{"formula": "La2Rh4AlGe3", "sg": "P-4m2", "case": "neutral Al-on-La antisite, 40-atom cell, from the pure elements", "xc": "r2SCAN+SOC", "remark": "doubtful: it includes the strain energy of another functional's geometry", "defect formation enthalpy ΔHf [eV]": 3.09}
{"formula": "La3Pt4Ge2", "sg": "C2/m", "case": "neutral interstitial Ge, simulation box of 27 atoms", "xc": "DFT (LDA)", "mean density of states in a window of roughly ±0.4 eV centred on EF [states/eV per atom]": 0.564}
{"formula": "CdSnAsSb", "sg": "Cc", "case": "(010) surface, 17.9 Å film", "xc": "DFT-HSE06", "conduction band minimum below the vacuum level [eV]": 4.21}
{"formula": "ScSe2", "sg": "C2/m", "case": "(001) surface, 15.7 Å film", "xc": "HISS", "conduction band minimum below the vacuum level [eV]": 4.04}